Computed values

Calculations on Si on Hf's site near the interface of amorphous HfO2 on amorphous In3GaZn2O8 (2.5 Å into the amorphous HfO2 from interface 1, at a site bonded to 8 O) with HSE (remark: one site in one model) yield a net spin polarization N↑ − N↓ in charge state +4 of 0.00 Bohr magnetons, a length of the shortest bond formed by the Si atom, with O, charge state +4 of 1.592 Å and an intrinsic atomic orbital charge, Si atom, q = +4 of 1.68 e. With RPBE//r2SCAN+rVV10, we obtain for the reaction H(surface) + 1/2 Cl2(g) → Cl(surface) + 1/2 H2(g) on Ge(100)-(2×1):H (one H on each dimer atom) with 3.1 H per nm² replaced by Cl (1.28 nm² supercell) (remark: r2SCAN+rVV10 missed its lab check on metals) a mean ΔE_rxn from zero up to this coverage of -1.43 eV. Calculations on Mg migration by the vacancy mechanism in ScAl in Pm-3m (on Sc's site, paired with a vacancy of Sc) with r²SCAN (remark: not checked against measurements) yield an impurity–vacancy binding energy (positive if attractive) of 0.06 eV. With r2SCAN+rVV10, we obtain for a C atom (in C2H3O2, which has no bond to the surface; bonded to 2 O and C) of reacted acetic acid (split into C2H3O2 (with no bond to the surface) and H (on N)) on (0001) face of GaN with three quarters of its outermost gallium atoms bound to NH2 and the remainder to NH3 (surface concentration Γ = 0.95 nm⁻²) (remark: the slab has an unscreened polarization field; other products may be lower) a shortest C–O bond length of 1.25 Å, a largest bonded C–O distance of 1.28 Å, a bond distance R(C–C) of 1.51 Å and a height h above the top non-H atom of the adsorbate-free slab of 2.7 Å. With RPBE, we obtain for Mg at the Σ9 (114)[1-10] symmetric tilt grain boundary in bcc W (one solute atom per 0.85 nm²) (remark: the same calculation in r2SCAN missed its lab check) a minimum segregation energy over all sites, relative to a substitutional site in bulk W (negative if bound) of -1.29 eV. With r²SCAN, we obtain for an O atom (bonded to 1 In and 3 Ga; to 3 Ga without the defect; 2.89 Å from the defect) at an O vacancy holding one H (charge -1; as H on metal; the missing O was bonded to 2 In and 2 Ga; nearest metals Ga at 1.6 Å, In at 2.1 Å, Ga at 2.2 Å, In at 2.8 Å and Zn at 3.4 Å) in amorphous In-Ga-Zn oxide (In:Ga:Zn = 3:2:1) (remark: such values missed their lab check; a learned potential made the glass; it may ionize in a larger cell; metals trap two of the electrons, and in HSE06 such forms are almost never as stable as charge +1) a ¹⁷O NMR quadrupolar coupling parameter C_Q of 4.45 MHz and a quadrupolar asymmetry of 0.58. With r²SCAN, we obtain for diffusion of Cl along the fcc Ag Σ5 (310)[001] symmetric tilt GB (remark: this method missed its lab check) an activation energy for diffusion along [001] (including any defect formation energy) of 0.63 eV, an activation energy for diffusion along [1-30] (including any defect formation energy) of 0.86 eV, an activation energy difference relative to bulk diffusion, along the easiest direction of -0.52 eV and a difference between grain-boundary and bulk activation energies plus segregation energy (lowest-barrier direction) of -1.17 eV. With HSE06 on r2SCAN geometries, we obtain for an O atom (bonded to 1 In, 1 Ga and 1 Zn; 3.29 Å from the defect) at an O vacancy holding one H (charge -1; as H on metal; the missing O was bonded to 3 In; nearest metals In at 1.7 Å, In at 1.8 Å, In at 2.2 Å, Zn at 3.1 Å and In at 3.2 Å) in amorphous InGaZnO4 (remark: such values missed their lab check; a learned potential made the glass; it may ionize in a larger cell; metals trap two of the electrons, and in HSE06 such forms are almost never as stable as charge +1) a ¹⁷O NMR quadrupolar coupling parameter C_Q of 4.42 MHz.